compound & symmetry & case & method & result \\
\hline
TiSi (100) surface & #65 & film thickness 5.4 Å & DFT-LDA & mean nearest-neighbour distance 2.614 Å; film thickness t from the outermost nuclear positions 3.658 Å; shortest nearest-neighbor distance 2.604 Å \\
ZrHfSi$_2$ (010) surface & #26 & film thickness 10.6 Å & GGA-PBE & mean nearest-neighbour distance 2.573 Å; film thickness t from the outermost nuclear positions 9.509 Å; shortest nearest-neighbor distance 2.423 Å \\
Bi$_4$Te$_2$Se (11$\bar{2}$0) surface & #166 & film thickness 4.4 Å & GGA-PBEsol & mean nearest-neighbour distance 2.893 Å; film thickness t from the outermost nuclear positions 2.279 Å; shortest nearest-neighbor distance 2.858 Å \\
TiGe2 & Immm & (010) surface, 3.5 Å film & GGA-PBEsol & mean nearest-neighbour distance 2.602 Å; film thickness t from the outermost nuclear positions 2.201 Å; shortest nearest-neighbor distance 2.602 Å \\
Fe$_2$As (001) surface & #129 & film thickness 17.3 Å & GGA-PBEsol & mean nearest-neighbour distance 2.377 Å; film thickness t from the outermost nuclear positions 14.94 Å; shortest nearest-neighbor distance 2.330 Å \\
SnSiO4 & P-421m & (100) surface, 8.9 Å film & GGA-PBEsol & mean nearest-neighbour distance 1.793 Å; film thickness t from the outermost nuclear positions 8.755 Å; shortest nearest-neighbor distance 1.675 Å \\
GaBP$_2$ (11$\bar{2}$0) surface & #156 & film thickness 7.0 Å & GGA-PBEsol & mean nearest-neighbour distance 2.028 Å; film thickness t from the outermost nuclear positions 6.033 Å; shortest nearest-neighbor distance 1.900 Å \\
ZnCuSSe (11$\bar{2}$0) surface & #156 & film thickness 7.6 Å & GGA-PBE & mean nearest-neighbour distance 2.292 Å; film thickness t from the outermost nuclear positions 6.087 Å; shortest nearest-neighbor distance 2.204 Å \\
WSSe & #6 & two-dimensional crystal, thickness of 2 layers & PBE+D3(BJ) & mean nearest-neighbour distance 2.451 Å; vertical height h between the lowest and highest atoms 9.630 Å; average layer-to-layer distance 6.325 Å \\
Pt & - & slab model of the (001) surface, thickness of about 10 Å, with substitution of the outermost Pt by Ni & GGA-PBE & mean nearest-neighbour distance 2.595 Å; vertical height h between the lowest and highest atoms 7.259 Å; distance from a substituted site to the nearest host atom in the film 2.543 Å \\
ZnMg$_2$O$_3$ (010) surface & #71 & film thickness 6.3 Å & GGA-PBEsol & mean nearest-neighbour distance 2.099 Å; film thickness t from the outermost nuclear positions 4.297 Å; shortest nearest-neighbor distance 2.074 Å \\
MgZn4SeTe4 & Imm2 & (100) surface, 8.7 Å film & GGA-PBE & mean nearest-neighbour distance 2.596 Å; film thickness t from the outermost nuclear positions 7.246 Å; shortest nearest-neighbor distance 2.436 Å \\
TiO2-II & Pbcn & (010) surface, 11.0 Å film & GGA-PBEsol & mean nearest-neighbour distance 1.844 Å; film thickness t from the outermost nuclear positions 9.795 Å; shortest nearest-neighbor distance 1.799 Å \\
AlAuTe$_2$ (11$\bar{2}$0) surface & #156 & film thickness 8.8 Å & GGA-PBEsol & mean nearest-neighbour distance 2.625 Å; film thickness t from the outermost nuclear positions 8.080 Å; shortest nearest-neighbor distance 2.572 Å \\
TiSiC2 & P63mc & (11-20) surface, 6.5 Å film & GGA-PBE & mean nearest-neighbour distance 1.875 Å; film thickness t from the outermost nuclear positions 5.074 Å; shortest nearest-neighbor distance 1.805 Å \\
CoFeCrSi (110) surface & #216 & film thickness 4.0 Å & GGA-PBE & mean nearest-neighbour distance 2.360 Å; film thickness t from the outermost nuclear positions 2.226 Å; shortest nearest-neighbor distance 2.335 Å \\
Al4P3As & Cm & (010) surface, 9.8 Å film & GGA-PBEsol & mean nearest-neighbour distance 2.355 Å; film thickness t from the outermost nuclear positions 8.437 Å; shortest nearest-neighbor distance 2.316 Å \\
Cd$_4$SeTe$_3$ (010) surface & #8 & film thickness 11.5 Å & GGA-PBE & mean nearest-neighbour distance 2.749 Å; film thickness t from the outermost nuclear positions 9.776 Å; shortest nearest-neighbor distance 2.608 Å \\
AlGaInP$_3$ (010) surface & #44 & film thickness 8.0 Å & GGA-PBE & mean nearest-neighbour distance 2.395 Å; film thickness t from the outermost nuclear positions 6.548 Å; shortest nearest-neighbor distance 2.341 Å \\
Pt$_4$Se$_3$S$_3$Te$_2$ & - & two-dimensional crystal & PBE+D3(BJ) & mean nearest-neighbour distance 2.491 Å; vertical height h between the lowest and highest atoms 7.861 Å; a-axis length 3.743 Å; unit-cell parameter b 6.477 Å; average distance from Se to its 3 nearest neighbors 2.549 Å; average distance from S to its 3 nearest neighbors 2.441 Å \\
B2 CdAg (110) surface & - & film thickness 7.0 Å & GGA-PBEsol & mean nearest-neighbour distance 2.862 Å; film thickness t from the outermost nuclear positions 4.961 Å; shortest nearest-neighbor distance 2.851 Å \\
TiS & P63/mmc & (10-10) surface, 8.5 Å film & GGA-PBE & mean nearest-neighbour distance 2.400 Å; film thickness t from the outermost nuclear positions 7.543 Å; shortest nearest-neighbor distance 2.338 Å \\
SnSc$_2$O$_5$ (001) surface & #63 & film thickness 5.2 Å & GGA-PBEsol & mean nearest-neighbour distance 1.946 Å; film thickness t from the outermost nuclear positions 3.412 Å; shortest nearest-neighbor distance 1.847 Å \\
CdPbSTe & R3m & (11-20) surface, 8.4 Å film & r2SCAN meta-GGA & mean nearest-neighbour distance 2.655 Å; film thickness t from the outermost nuclear positions 7.679 Å; shortest nearest-neighbor distance 2.540 Å \\
SnScSbTe$_4$ & #160 & two-dimensional crystal, thickness 1 layer & rev-vdW-DF2 & mean nearest-neighbour distance 3.002 Å; vertical height h between the lowest and highest atoms 10.89 Å; a-axis length 4.284 Å \\
InBiSb$_4$Te$_9$ & #8 & two-dimensional crystal, thickness of 2 layers & PBE+D3(BJ) & mean nearest-neighbour distance 3.004 Å; vertical height h between the lowest and highest atoms 17.44 Å; average layer-to-layer distance 10.01 Å \\
GaInAsSb (11$\bar{2}$0) surface & #160 & film thickness 6.5 Å & GGA-PBEsol & mean nearest-neighbour distance 2.573 Å; film thickness t from the outermost nuclear positions 5.176 Å; shortest nearest-neighbor distance 2.472 Å \\
cuprite-type Ag$_2$O (111) surface & - & film thickness 10.9 Å & GGA-PBEsol & mean nearest-neighbour distance 2.040 Å; film thickness t from the outermost nuclear positions 9.468 Å; shortest nearest-neighbor distance 2.012 Å \\
Bi$_2$Sb$_2$Te$_5$Se (010) surface & #8 & film thickness 8.6 Å & GGA-PBE & mean nearest-neighbour distance 2.806 Å; film thickness t from the outermost nuclear positions 9.943 Å; shortest nearest-neighbor distance 2.696 Å \\
Nb (311) surface & - & film thickness 5.0 Å & GGA-PBEsol & mean nearest-neighbour distance 2.553 Å; film thickness t from the outermost nuclear positions 3.797 Å; shortest nearest-neighbor distance 2.446 Å \\
TiZrN$_2$ (11$\bar{2}$0) surface & #187 & film thickness 4.6 Å & GGA-PBEsol & mean nearest-neighbour distance 2.010 Å; film thickness t from the outermost nuclear positions 3.025 Å; shortest nearest-neighbor distance 1.925 Å \\
Pt2SSeTe2 & P3m1, No. 156 & nanosheet, N = 2 layers & PBE+D3(BJ) & mean nearest-neighbour distance 2.575 Å; vertical height h between the lowest and highest atoms 17.60 Å; average layer-to-layer distance 9.817 Å \\